Calculated properties

With DFT (PBEsol), we obtain for ErTa [P-6m2] a formation energy of 0.42 eV per atom.
Calculations on In2GaBi3 [C222] with PBE+D3(BJ) (remark: doubtful: it includes the strain energy of another functional's geometry) yield a formation energy of 0.02 eV per atom.
Calculations on RbPbIClBr [Pmmm] with PET-MAD-S 1.6 (machine-learned potential) yield a formation energy of -1.49 eV per atom.
Calculations on HfTi2NbN4 [Pmm2] with MACE-MPA-0 (machine-learned potential) yield a formation energy of -1.58 eV per atom.